{"formula": "HfO2 on Si(001) with an interfacial SiO2 layer", "case": "O atom (bonded to 4 Hf at 2.10 to 2.23 Å; 4.9 Å into the amorphous HfO2 from the SiO2/HfO2 interface nearest the channel's upper face) in a stack", "xc": "HSE06 ΔSCF", "remark": "atoms' shifts narrowly missed their lab check; one small model of the interface; includes this model's interface dipole", "core-level O 1s binding-energy shift (relative to the mean line inside the amorphous SiO2 on the channel's upper face) [eV]": -1.05}
{"formula": "pristine NiSi(010) in the Pnma setting with b as the smallest lattice parameter", "case": "O atom (bonded to C, and to Si of the surface) of intact adsorbed CO2, adsorbate coverage of 0.89 per nm²", "xc": "RPBE ΔSCF on r2SCAN+rVV10 geometries", "remark": "not checked against measurements; the thin slab distorts; the surface is metastable, as it has a lower form", "core-level O 1s binding-energy shift (relative to O bonded to C in gaseous CO2, after adding the adsorbate-free surface's work function) [eV]": -5.39}
{"formula": "bilayer of a-Al2O3 on top of a-InGaZnO4", "case": "O atom (bonded to 3 Al at 1.81 to 1.88 Å; 4.8 Å into the amorphous Al2O3 from the interface) in a stack", "xc": "r2SCAN ΔSCF on HSE06 geometries", "remark": "atoms' shifts narrowly missed their lab check; one small model of the interface; the band offset between the layers probably has the wrong sign", "core-level O 1s binding-energy shift (relative to the mean line inside the amorphous InGaZnO4) [eV]": 0.07}
{"formula": "amorphous In-Ga-Zn-O (In:Ga:Zn = 5:1:6)", "case": "hydroxyl's O at an O vacancy holding two H (charge +2)", "xc": "r2SCAN ΔSCF", "remark": "a learned potential made the glass; without the cell's charged background, about 0.2 eV higher per unit of positive charge; some sites include a lasting rearrangement of the glass", "core-level O 1s binding-energy shift (relative to its element's mean in the defect-free film, mean over 4 sites) [eV]": 1.38, "core-level O 1s binding-energy shift (relative to its element's mean in the defect-free film, lowest of 4 sites) [eV]": 0.91, "core-level O 1s binding-energy shift (relative to its element's mean in the defect-free film, highest of 4 sites) [eV]": 1.71}
{"formula": "bilayer of a-Al2O3 on top of a-In3GaZn2O8", "case": "O atom (bonded to 2 Al at 1.73 to 1.74 Å with an angle of 138°; 4.9 Å from the defect's centre; 1.8 Å into the amorphous Al2O3 from the interface) at an O vacancy (charge +2; 2.8 Å into the amorphous In3GaZn2O8 from the interface) in a stack", "xc": "HSE06 ΔSCF", "remark": "atoms' shifts narrowly missed their lab check; one small model of the interface; includes a wider rearrangement of the stack; atoms move off their sites", "core-level O 1s binding-energy shift (relative to the same atom without the defect) [eV]": 0.75}
{"formula": "hydroxylated m-HfO2(-111) slab with 2.3 singly coordinated and 2.3 bridge-bonded OH groups per nm² of surface", "case": "O atom (bonded to H and C, and to Hf of the surface; donating an H bond to O) of intact adsorbed iPrOH, adsorbate coverage of 0.76 per nm²", "xc": "HSE06 ΔSCF on r2SCAN+rVV10 geometries", "remark": "not checked against measurements", "core-level O 1s binding-energy shift (relative to O bonded to H and C in gaseous iPrOH) [eV]": -0.86}
{"formula": "hydroxylated monoclinic ZrO2(-111) surface (4.5 bridging OH/nm²)", "case": "O atom (in C2H3O2; bonded to C; accepting 2 H bonds from O) of reacted acetic acid (split into C2H3O2 (on Zr) and H (on O)), adsorbate coverage of 0.75 per nm²", "xc": "HSE06 ΔSCF on r2SCAN+rVV10 geometries", "remark": "not checked against measurements; other products may be lower", "core-level O 1s binding-energy shift (relative to O bonded to C in gaseous AcOH) [eV]": -1.76}
{"formula": "hydroxylated α-Al2O3(0001) surface with 15.3 bridging OH groups per nm²", "case": "O atom (in C2H6AlO3; bonded to 2 O) of the adsorbed product of the step O-AlMe2* + O3 → O-AlMe(CH2-OOOH)* (earlier: AlMe3 monomer binds at O-H and loses Me as CH4), adsorbate coverage of 0.73 per nm²", "xc": "HSE06 ΔSCF on r2SCAN+rVV10 geometries", "remark": "not checked against measurements; the product may have lower forms; less sure, as electrons probably drifted into a level that the hole pulls down", "core-level O 1s binding-energy shift (relative to O bonded to 2 O in gaseous O3) [eV]": -8.86}
{"formula": "amorphous In-Ga-Zn-O (In:Ga:Zn = 1:4:1)", "case": "O atom (of a hydroxyl; neighbours Ga at 1.92 Å (which has 5 O), Ga at 2.02 Å (4 O); H at 0.969 Å; 0.97 Å from the defect) at interstitial H (charge -1; as a hydroxyl; nearest metals Ga at 2.4 Å, Ga at 2.5 Å, Ga at 2.9 Å, In at 3.1 Å and Ga at 3.3 Å)", "xc": "r2SCAN ΔSCF", "remark": "a learned potential made the glass; metals trap two of the electrons, and in HSE06 such forms are almost never as stable as charge +1; without the cell's charged background, about 0.2 eV higher per unit of positive charge", "core-level O 1s binding-energy shift (relative to its element's mean in the defect-free film) [eV]": 0.54}
{"formula": "amorphous InGaZnO4 (cooled at 3 K/ps)", "case": "O atom (neighbours Zn at 1.84 Å (which has 4 O), Ga at 1.88 Å (5 O), In at 2.14 Å (6 O); 2.32 Å from the defect) at an O vacancy (charge 0; the missing O was bonded to 1 In, 1 Ga and 2 Zn; nearest metals Ga at 1.6 Å, Zn at 1.9 Å, Zn at 2.5 Å, In at 2.5 Å and Ga at 3.5 Å)", "xc": "LAK ΔSCF on r2SCAN geometries", "remark": "not checked against measurements; a learned potential made the glass", "core-level O 1s binding-energy shift (relative to its element's mean in the defect-free film) [eV]": -0.76}
{"formula": "In2O3(001) (bixbyite, Ia-3) with an amorphous Al2O3 overlayer", "case": "O atom (bonded to 2 Al at 1.77 to 1.90 Å and 1 In at 2.11 Å; 1.6 Å from the defect's centre; 0.7 Å into the amorphous Al2O3 from the interface) at an O vacancy (charge +2; 1.2 Å into the amorphous Al2O3 from the interface) in a stack", "xc": "HSE06 ΔSCF", "remark": "atoms' shifts narrowly missed their lab check; one small model of the interface; includes this model's interface dipole", "core-level O 1s binding-energy shift (relative to the mean line inside the bixbyite In2O3 without the defect) [eV]": 1.96}
{"formula": "cassiterite (SnO2)", "case": "Re substituting for Sn, charge +3, atom: O with 1 Re at 1.88 Å and 2 Sn at 2.23 Å, 1.9 Å from the defect", "xc": "r2SCAN ΔSCF", "remark": "such values missed their lab check; less sure, as charge may have moved towards the hole", "core-level O 1s binding-energy shift (relative to the perfect crystal) [eV]": 1.63, "final-state (screening) part of the O 1s shift (relative to the perfect crystal) [eV]": -0.77}
{"formula": "amorphous In-Ga mixed oxide with a molar In-to-Ga ratio of 2:1", "case": "O atom (neighbours Ga at 1.89 Å (which has 4 O), Ga at 1.94 Å (4 O), In at 2.39 Å (6 O); 3.24 Å from the defect) at an O vacancy (charge 0; the missing O was bonded to 1 In and 2 Ga; nearest metals In at 1.7 Å, Ga at 1.8 Å, Ga at 2.5 Å, Ga at 3.3 Å and In at 3.4 Å)", "xc": "LAK ΔSCF on r2SCAN geometries", "remark": "not checked against measurements; a learned potential made the glass; includes a lasting rearrangement of the glass", "core-level O 1s binding-energy shift (relative to its element's mean in the defect-free film) [eV]": 0.56}
{"formula": "(101) surface of α-cristobalite SiO2 bearing 2.4 trimethylsiloxy and 2.4 OH groups per square nanometer", "case": "O atom (in a molecule with no bond to the surface; bonded to C; accepting an H bond from O) of intact adsorbed acetic acid, adsorbate coverage of 0.61 per nm²", "xc": "PBEsol ΔSCF on r2SCAN+rVV10 geometries", "remark": "not checked against measurements; one of several forms of this termination; at best metastable, as a reacted form is lower", "core-level O 1s binding-energy shift (relative to O bonded to C in gaseous AcOH) [eV]": -1.11}
{"formula": "bilayer of a-SiO2 on top of a-InGaZnO4", "case": "O atom (bonded to 1 Si at 1.61 Å, 1 In at 2.02 Å and 1 Zn at 2.30 Å; 2.6 Å from the defect's centre; 0.5 Å into the amorphous SiO2 from the interface) at an O vacancy with added F (charge +1; 2.1 Å into the amorphous SiO2 from the interface) in a stack", "xc": "PBEsol ΔSCF on HSE06 geometries", "remark": "atoms' shifts narrowly missed their lab check; one small model of the interface; includes a wider rearrangement of the stack; atoms move off their sites; includes this model's interface dipole", "core-level O 1s binding-energy shift (relative to the mean line inside the amorphous InGaZnO4 without the defect) [eV]": 0.81, "initial-state part of the O 1s shift (relative to the mean line inside the amorphous InGaZnO4 without the defect) [eV]": -0.06, "final-state (screening) part of the O 1s shift (relative to the mean line inside the amorphous InGaZnO4 without the defect) [eV]": 0.87}
{"formula": "Mo(110) slab with a p(2×1) array of O adatoms in threefold-coordinated hollows (½ monolayer)", "case": "O atom (bonded to H and O; donating an H bond to O) of intact adsorbed H2O2, adsorbate coverage of 0.89 per nm²", "xc": "r2SCAN ΔSCF on r2SCAN+rVV10 geometries", "remark": "not checked against measurements; at best metastable, as a reacted form is lower", "core-level O 1s binding-energy shift (relative to O bonded to H and O in gaseous H2O2, after adding the adsorbate-free surface's work function) [eV]": -3.05, "initial-state part of the O 1s shift (relative to O bonded to H and O in gaseous H2O2, after adding the adsorbate-free surface's work function) [eV]": 2.29, "final-state (screening) part of the O 1s shift (relative to O bonded to H and O in gaseous H2O2, after adding the adsorbate-free surface's work function) [eV]": -5.34}
{"formula": "Si(100)-(2×1), with one OH and one H on each dimer, and every OH on the same side of the row", "case": "O atom (in a molecule with no bond to the surface; bonded to H and C; donating an H bond to O) of intact adsorbed acetic acid, coverage 0.85 per nm²", "xc": "PBEsol ΔSCF on r2SCAN+rVV10 geometries", "remark": "not checked against measurements; at best metastable, as a reacted form is lower", "core-level O 1s binding-energy shift (relative to O bonded to H and C in gaseous AcOH) [eV]": -2.10}
{"formula": "4H-SiC slab with SiO2-covered polar surfaces", "case": "O atom (bonded to 1 C at 1.45 Å and 1 Si at 1.68 Å with an angle of 120°; 4.1 Å from the defect's centre; 0.5 Å into the amorphous SiO2 from the interface at the C face (000-1) of 4H-SiC) at an O vacancy (charge -1; spin moment 1 μB; 1.7 Å into the amorphous SiO2 from the interface at the C face (000-1) of 4H-SiC) in a stack", "xc": "HSE06 ΔSCF", "remark": "atoms' shifts narrowly missed their lab check; one small model of the interface; the mean of any spin-split line", "core-level O 1s binding-energy shift (relative to the mean line inside the amorphous SiO2 without the defect) [eV]": -0.85}
{"formula": "amorphous In-Ga-Zn oxide (In:Ga:Zn = 2:1:3)", "case": "O atom (neighbours Zn at 1.94 Å (which has 4 O), In at 2.04 Å (5 O), In at 2.05 Å (5 O); 3.08 Å from the defect) at an O vacancy (charge 0; the missing O was bonded to 2 In and 1 Zn; nearest metals Zn at 1.7 Å, In at 1.9 Å, In at 2.1 Å, In at 3.3 Å and Zn at 3.5 Å)", "xc": "r2SCAN ΔSCF", "remark": "not checked against measurements; a learned potential made the glass; it may ionize in a larger cell", "core-level O 1s binding-energy shift (relative to its element's mean in the defect-free film) [eV]": -1.06}
{"formula": "amorphous HfO2 on amorphous Al2O3", "case": "O atom (bonded to 3 Al at 1.74 to 1.85 Å; 2.4 Å from the defect's centre; 3.0 Å into the amorphous Al2O3 from the interface) at an O vacancy (charge 0; 1.9 Å into the amorphous Al2O3 from the interface) in a stack", "xc": "HSE06 ΔSCF", "remark": "atoms' shifts narrowly missed their lab check; one small model of the interface; the band offset between the layers probably has the wrong sign", "core-level O 1s binding-energy shift (relative to the mean line inside the amorphous HfO2 without the defect) [eV]": 0.76}
{"formula": "quartz-type GeO2", "case": "pair made of the H interstitial and an O vacancy defect, charge +1, atom: O with 1 H at 1.01 Å and 2 Ge at 1.87 to 1.95 Å, 1.0 Å from the defect", "xc": "PBEsol ΔSCF on r2SCAN geometries", "remark": "such values missed their lab check", "core-level O 1s binding-energy shift (relative to the perfect crystal) [eV]": 2.40}
{"formula": "ZnO", "case": "Se substituting for O, charge +2, atom: O with 1 Se at 1.94 Å and 3 Zn at 2.02 to 2.12 Å, 1.9 Å from the defect", "xc": "HSE06 ΔSCF on r2SCAN geometries", "remark": "such values missed their lab check", "core-level O 1s binding-energy shift (relative to the perfect crystal) [eV]": 2.03}
{"formula": "amorphous Ga-Zn mixed oxide with a molar Ga-to-Zn ratio of 1:5", "case": "O atom (neighbours Zn at 1.95 Å (which has 4 O), Zn at 1.95 Å (4 O), Ga at 2.08 Å (4 O), Zn at 2.11 Å (5 O); 3.87 Å from the defect) at an O vacancy holding one H (charge -1; as H on metal; the missing O was bonded to 1 Ga and 3 Zn; nearest metals Zn at 1.4 Å, Zn at 1.9 Å, Zn at 2.0 Å, Ga at 2.3 Å and Zn at 3.3 Å)", "xc": "LAK ΔSCF on r2SCAN geometries", "remark": "not checked against measurements; a learned potential made the glass; it may ionize in a larger cell; metals trap two of the electrons, and in HSE06 such forms are almost never as stable as charge +1; without the cell's charged background, about 0.2 eV higher per unit of positive charge", "core-level O 1s binding-energy shift (relative to its element's mean in the defect-free film) [eV]": -1.20}
{"formula": "amorphous In2O3", "case": "O atom (neighbours In at 2.16 Å (which has 5 O), In at 2.19 Å (5 O), In at 2.24 Å (5 O); 2.52 Å from the defect) at an O vacancy holding one H (charge -1; as H on metal; the missing O was bonded to 3 In; nearest metals In at 1.4 Å, In at 1.9 Å, In at 2.3 Å, In at 3.1 Å and In at 3.8 Å)", "xc": "r2SCAN ΔSCF", "remark": "not checked against measurements; a learned potential made the glass; metals trap two of the electrons, and in HSE06 such forms are almost never as stable as charge +1; without the cell's charged background, about 0.2 eV higher per unit of positive charge", "core-level O 1s binding-energy shift (relative to its element's mean in the defect-free film) [eV]": -1.20}